Simulation summary

RuIrNiAl3 in P4mm, No. 99 was studied in DFT-r2SCAN, where its e-ph resistivity at 300 K (I ∥ ab) equals 7.465 micro-ohm cm, its c-axis ρe-ph at 300 K equals 8.074 micro-ohm cm, its electron-phonon coupling parameter equals 0.165 and its electron mean free path at 300 K equals 26.17 nm.
Within HISS, KGaTe2 in I4/mcm, No. 140 is found to have a lowest zone-center optical phonon frequency (negative if imaginary) of 61.04 1/cm.